Calculated properties

compound, system, theory, remark, "binding energy of occupied level 23 counted down from the HOMO, degenerate levels counted once [eV]", "binding energy of occupied level 24 counted down from the HOMO, degenerate levels counted once [eV]"
gaseous SiF4(thf), name: tetrafluoro(tetrahydrofuran)silicon, G0W0@ωB97X-D3(BJ)//ωB97X-D3(BJ), not checked against measurements, 37.3, 38.3